Calculated properties

Formula, Space group, System, Theory, Remark, "Relaxed ΔW_sep per Sn atom (bulk-to-surface E_seg, negative if embrittling) [eV]", "Change in relaxed work of separation ΔW_sep/W_sep,0 relative to the pure crystal [%]"
copper (Cu), No. 225, "brittle cleavage along a (111) sheet of Sn solutes occupying Cu lattice sites, 1 Sn per primitive in-plane unit cell (planar density 18.09 × 10¹⁴ cm⁻²), electrically neutral cell, fracture plane between layers originally 2.06 Å apart", r2SCAN+rVV10 on r2SCAN geometries, the same calculation in r2SCAN missed its lab check, -0.66, -51.7
molybdenum (Mo), No. 229, "brittle cleavage along a (100) sheet of Sn solutes occupying Mo lattice sites, 1 Sn per 4 primitive in-plane unit cells (planar density 2.52 × 10¹⁴ cm⁻²), electrically neutral cell, fracture plane between layers initially 1.58 Å apart", r²SCAN, this method missed its lab check; r2SCAN probably overstates the clean faces' magnetism, -2.92, -17.3